First-principles data

r²SCAN run on Zn2GeSiP4 [I-4] finished: binding energy of a hydrogen-like donor = 57.5 meV, orbital radius of a hydrogen-like donor = 10.6 Å, static permittivity that screens a point charge = 11.7
r2SCAN+rVV10 run on AlKTe2 [I4/mcm] finished: binding energy of a hydrogen-like donor = 74.2 meV, orbital radius of a hydrogen-like donor = 11.6 Å, static permittivity that screens a point charge = 8.5
r²SCAN run on In4O9Sc2 [P-3c1] finished: binding energy of a hydrogen-like donor = 27.0 meV, orbital radius of a hydrogen-like donor = 18.7 Å, static permittivity that screens a point charge = 14.1
r²SCAN run on Ca3N3V [Cmcm] finished: binding energy of a hydrogen-like donor = 60.3 meV, orbital radius of a hydrogen-like donor = 6.9 Å, static permittivity that screens a point charge = 17.5
r²SCAN run on chalcopyrite cadmium silicon arsenide [I-42d] finished: binding energy of a hydrogen-like donor = 5.5 meV, orbital radius of a hydrogen-like donor = 94.1 Å, static permittivity that screens a point charge = 13.9
r²SCAN run on Mg4ZnSe5 [Cmc21] finished: binding energy of a hydrogen-like donor = 59.9 meV, orbital radius of a hydrogen-like donor = 16.7 Å, static permittivity that screens a point charge = 7.2
r2SCAN+rVV10 run on CdMg2Se2Te [Cmc21] finished: binding energy of a hydrogen-like donor = 44.4 meV, orbital radius of a hydrogen-like donor = 20.6 Å, static permittivity that screens a point charge = 7.9
r²SCAN run on ordered Cd0.8Zn0.2S [I-4] finished: binding energy of a hydrogen-like donor = 29.4 meV, orbital radius of a hydrogen-like donor = 26.9 Å, static permittivity that screens a point charge = 9.0